r2SCAN shifted to the HSE06 gap with spin–orbit coupling gives cubic Fr₂TlSbBr₆ [Fm3̄m, No. 225] an absorption coefficient at 589 nm from direct transitions of 10 per μm and a limiting efficiency of a 0.5-micrometre-thick solar cell based on the direct absorption spectrum of 20.0 %.

r2SCAN+rVV10 shifted to the HSE06 gap gives full-Heusler Na₂TlSb an absorption coefficient at 589 nm from direct transitions of 120 per μm and a limiting efficiency of a 0.5-micrometre-thick solar cell based on the direct absorption spectrum of 22.8 %.